{"formula": "MoPt", "sg": "Pmma", "case": "Pt 4f core level, reference: platinum, in space group 225", "xc": "r2SCAN meta-GGA", "binding energy with respect to EF [eV]": 72.35, "XPS chemical shift [eV]": 1.28, "core-level binding energy shift due to initial-state effects [eV]": 0.91, "final-state relaxation component of ΔBE [eV]": 0.37}
{"formula": "ε-Ti₂N", "sg": "P4₂/mnm, #136", "case": "Ti(2p) photoemission peak, reference: titanium, in space group 194", "xc": "r2SCAN meta-GGA", "binding energy with respect to EF [eV]": 453.94, "XPS chemical shift [eV]": 0.14, "core-level binding energy shift due to initial-state effects [eV]": 0.00, "final-state relaxation component of ΔBE [eV]": 0.13}
{"formula": "HfZr3Nb8", "sg": "R3m", "case": "Nb 3d core level, reference: niobium, in space group 229", "xc": "r2SCAN meta-GGA", "binding energy with respect to EF [eV]": 202.06, "XPS chemical shift [eV]": -0.24, "core-level binding energy shift due to initial-state effects [eV]": -0.23, "final-state relaxation component of ΔBE [eV]": -0.01}
{"formula": "Ca5Zn2Sn", "sg": "I4/mcm", "case": "Sn 3d core level, reference: white tin, in space group 141", "xc": "r2SCAN meta-GGA", "binding energy with respect to EF [eV]": 484.26, "XPS chemical shift [eV]": -0.64, "core-level binding energy shift due to initial-state effects [eV]": -0.75, "final-state relaxation component of ΔBE [eV]": 0.11}
{"formula": "NiBi₂O₆", "sg": "P4₂/mnm, #136", "case": "Ni(2p) photoemission peak, reference: NiAl, in space group 221", "xc": "r2SCAN meta-GGA", "binding energy with respect to EF [eV]": 853.13, "XPS chemical shift [eV]": 0.33, "core-level binding energy shift due to initial-state effects [eV]": -0.64, "final-state relaxation component of ΔBE [eV]": 0.97}
{"formula": "hexagonal Ge₂Sb₂Te₅", "case": "Sb(3d) photoemission peak, reference: antimony, in space group 166", "xc": "r2SCAN meta-GGA", "binding energy with respect to EF [eV]": 528.83, "XPS chemical shift [eV]": 0.63, "core-level binding energy shift due to initial-state effects [eV]": 0.62, "final-state relaxation component of ΔBE [eV]": 0.00}
{"formula": "Al₄Zr₂C₅", "sg": "R3̄m, #166", "case": "C(1s) photoemission peak, reference: graphite, in space group 194", "xc": "r2SCAN meta-GGA", "binding energy with respect to EF [eV]": 281.13, "XPS chemical shift [eV]": -3.27, "core-level binding energy shift due to initial-state effects [eV]": -2.20, "final-state relaxation component of ΔBE [eV]": -1.07}
{"formula": "rock-salt GeSe", "sg": "Fm-3m", "case": "Se 3d core level, reference: 2H-NbSe2, in space group 194", "xc": "r2SCAN meta-GGA", "binding energy with respect to EF [eV]": 54.59, "XPS chemical shift [eV]": 1.49, "core-level binding energy shift due to initial-state effects [eV]": 1.27, "final-state relaxation component of ΔBE [eV]": 0.22}
{"formula": "In₉Cu₄Mg₁₁", "sg": "Cmmm, #65", "case": "Cu(2p) photoemission peak, reference: copper, in space group 225", "xc": "r2SCAN meta-GGA", "binding energy with respect to EF [eV]": 933.40, "XPS chemical shift [eV]": 0.70, "core-level binding energy shift due to initial-state effects [eV]": 0.50, "final-state relaxation component of ΔBE [eV]": 0.20}
{"formula": "Cu₂GeTe₃", "sg": "Imm2, #44", "case": "Te(3d) photoemission peak, reference: NiTe2, in space group 164", "xc": "r2SCAN meta-GGA", "binding energy with respect to EF [eV]": 572.97, "XPS chemical shift [eV]": 0.35, "core-level binding energy shift due to initial-state effects [eV]": -0.14, "final-state relaxation component of ΔBE [eV]": 0.49}
{"formula": "In₂ZnSc", "sg": "P4/mmm, #123", "case": "Sc(2p3/2) photoemission peak", "xc": "HSE06 hybrid DFT", "binding energy with respect to EF [eV]": 398.19}
{"formula": "PdAl2", "sg": "Fm-3m", "case": "Pd 3d5/2 core level", "xc": "HSE06 hybrid DFT", "binding energy with respect to EF [eV]": 335.19}
{"formula": "orthorhombic MoGe₂", "case": "Ge(3d) photoemission peak, reference: germanium, in space group 227", "xc": "r2SCAN meta-GGA", "binding energy with respect to EF [eV]": 28.93, "XPS chemical shift [eV]": -0.43, "core-level binding energy shift due to initial-state effects [eV]": -0.28, "final-state relaxation component of ΔBE [eV]": -0.15}
{"formula": "MoSb₂Se", "sg": "P2₁/c, #14", "case": "Se(3d) photoemission peak, reference: 2H-NbSe2, in space group 194", "xc": "r2SCAN meta-GGA", "binding energy with respect to EF [eV]": 54.41, "XPS chemical shift [eV]": 1.31, "core-level binding energy shift due to initial-state effects [eV]": 1.17, "final-state relaxation component of ΔBE [eV]": 0.14}
{"formula": "Rh₂CrTe₄", "sg": "C2/m, #12", "case": "Rh(3d) photoemission peak, reference: rhodium, in space group 225", "xc": "r2SCAN meta-GGA", "binding energy with respect to EF [eV]": 307.18, "XPS chemical shift [eV]": -0.02, "core-level binding energy shift due to initial-state effects [eV]": -0.26, "final-state relaxation component of ΔBE [eV]": 0.24}
{"formula": "Al₇Mg₆", "sg": "R3̄m, #166", "case": "Al(2p) photoemission peak, reference: aluminium, in space group 225", "xc": "r2SCAN meta-GGA", "binding energy with respect to EF [eV]": 72.25, "XPS chemical shift [eV]": -0.45, "core-level binding energy shift due to initial-state effects [eV]": -0.30, "final-state relaxation component of ΔBE [eV]": -0.15}
{"formula": "gamma-TiCu", "sg": "P4/nmm", "case": "Cu 2p core level, reference: copper, in space group 225", "xc": "r2SCAN meta-GGA", "binding energy with respect to EF [eV]": 933.26, "XPS chemical shift [eV]": 0.56, "core-level binding energy shift due to initial-state effects [eV]": 0.74, "final-state relaxation component of ΔBE [eV]": -0.18}
{"formula": "CrB-type SrGe", "sg": "Cmcm, #63", "case": "Ge(3d) photoemission peak, reference: germanium, in space group 227", "xc": "r2SCAN meta-GGA", "binding energy with respect to EF [eV]": 28.82, "XPS chemical shift [eV]": -0.54, "core-level binding energy shift due to initial-state effects [eV]": -0.29, "final-state relaxation component of ΔBE [eV]": -0.24}
{"formula": "In₃Pt₂", "sg": "P3̄m1, #164", "case": "Pt(4f7/2) photoemission peak", "xc": "HSE06 hybrid DFT", "binding energy with respect to EF [eV]": 70.70}
{"formula": "ZrTe₃", "sg": "P2₁/m, #11", "case": "Te(3d) photoemission peak, reference: NiTe2, in space group 164", "xc": "r2SCAN meta-GGA", "binding energy with respect to EF [eV]": 572.09, "XPS chemical shift [eV]": -0.53, "core-level binding energy shift due to initial-state effects [eV]": -0.89, "final-state relaxation component of ΔBE [eV]": 0.36}
{"formula": "In2SbAs", "sg": "P-4m2", "case": "As 3d core level, reference: arsenic, in space group 166", "xc": "r2SCAN meta-GGA", "binding energy with respect to EF [eV]": 40.31, "XPS chemical shift [eV]": -1.39, "core-level binding energy shift due to initial-state effects [eV]": -1.29, "final-state relaxation component of ΔBE [eV]": -0.10}
{"formula": "Mn3Al9Si", "sg": "P63/mmc", "case": "Mn 2p3/2 core level", "xc": "HSE06 hybrid DFT", "binding energy with respect to EF [eV]": 637.34}
{"formula": "Al₃Hf₃C₅", "sg": "P6₃/mmc, #194", "case": "C(1s) photoemission peak, reference: graphite, in space group 194", "xc": "r2SCAN meta-GGA", "binding energy with respect to EF [eV]": 282.16, "XPS chemical shift [eV]": -2.24, "core-level binding energy shift due to initial-state effects [eV]": -1.27, "final-state relaxation component of ΔBE [eV]": -0.97}
{"formula": "damiaoite (In₂Pt)", "case": "Pt(4f7/2) photoemission peak", "xc": "HSE06 hybrid DFT", "binding energy with respect to EF [eV]": 70.55}
{"formula": "AlBaGeF", "sg": "P4/nmm, #129", "case": "Ba(3d5/2) photoemission peak", "xc": "HSE06 hybrid DFT", "binding energy with respect to EF [eV]": 776.11}
{"formula": "Mo₆AgTe₆", "sg": "C2/m, #12", "case": "Te(3d) photoemission peak, reference: NiTe2, in space group 164", "xc": "r2SCAN meta-GGA", "binding energy with respect to EF [eV]": 572.25, "XPS chemical shift [eV]": -0.37, "core-level binding energy shift due to initial-state effects [eV]": -0.88, "final-state relaxation component of ΔBE [eV]": 0.51}
{"formula": "MnPdGe", "sg": "P-62m", "case": "Mn 2p core level, reference: ferromagnetic MnP, in space group 62", "xc": "r2SCAN meta-GGA", "binding energy with respect to EF [eV]": 638.87, "XPS chemical shift [eV]": 0.17, "core-level binding energy shift due to initial-state effects [eV]": -0.20, "final-state relaxation component of ΔBE [eV]": 0.38}
{"formula": "NbO", "sg": "Pm3̄m, #221", "case": "Nb(3d5/2) photoemission peak", "xc": "HSE06 hybrid DFT", "binding energy with respect to EF [eV]": 202.48}
{"formula": "In₂Ca₆O", "sg": "Fm3̄m, #225", "case": "O(1s) photoemission peak, reference: IrO2, in space group 136", "xc": "r2SCAN meta-GGA", "binding energy with respect to EF [eV]": 530.66, "XPS chemical shift [eV]": 0.66, "core-level binding energy shift due to initial-state effects [eV]": -0.14, "final-state relaxation component of ΔBE [eV]": 0.81}
{"formula": "γ-Nb₅Si₃", "case": "Si(2p3/2) photoemission peak", "xc": "HSE06 hybrid DFT", "binding energy with respect to EF [eV]": 98.71}
{"formula": "Nb₃B₂", "sg": "P4/mbm, #127", "case": "B(1s) photoemission peak", "xc": "HSE06 hybrid DFT", "binding energy with respect to EF [eV]": 187.18}